Simulation summary

(110) surface of germanium with every outermost atom terminated by a single hydrogen atom, etch step (*Ge)(*GeH)2GeCl + HCl(g) → (*GeH)2GeCl2 + *GeH (HCl breaking the Ge-Ge back bond), 1.36 nm² surface cell by r²SCAN+rVV10 → Ge-Cl distance at the transition state (a bond that the reaction forms) 2.64 Å, Ge-H distance at the transition state (a bond that the reaction forms) 2.23 Å, chlorine–hydrogen separation in the transition state for the bond that breaks 1.34 Å, TS bond distance of the Ge–Ge bond cleaved in the reaction 3.15 Å